Simulation summary

| Formula | Space group | Functional | Heat of formation [eV/atom] |
|---|---|---|---|
| NaTiO₅P | C2/c, no. 15 | r2SCAN | -2.81 |
| Ac₂La₄B₂N₇ | C2/m, no. 12 | r²SCAN+rVV10 | -1.52 |
| Ca₂PBr | R3̄m, no. 166 | r²SCAN+rVV10 | -1.81 |
| PdPt2S6 | P-3m1 | r²SCAN+rVV10 | -0.38 |
| InK₄Br₅ | I4/m, no. 87 | vdW-DF-cx | -1.56 |
| MgLi₂GeO₄ | C2/m, no. 12 | PBEsol | -2.19 |
| Ag₃O₄ | Cmmm, no. 65 | r2SCAN | 0.12 |
| Mo₃VLiO₁₂ | P1, no. 1 | r²SCAN+rVV10 | -2.20 |
| Na₃SbSeS₃ | R3m, no. 160 | HSE06 | -0.85 |
| elpasolite LaLiCs₂Cl₆ | - | PBEsol | -2.21 |
| Sr₇ClF₁₃ | P3, no. 143 | r2SCAN | -4.11 |
| Ni₂MgSi₂ | I4/mmm, no. 139 | r2SCAN | -0.40 |